With PET-OMat-S (machine-learned potential), we obtain for Pr5P4S (Immm) (remark: without LO-TO splitting) a highest optical phonon frequency at Γ of 272 cm⁻¹. With PBEsol+DMFT, we obtain for CrPt$_3$ (Pmmn) (remark: not the ground state) a calculated band gap E$_g$ of 0.00 eV.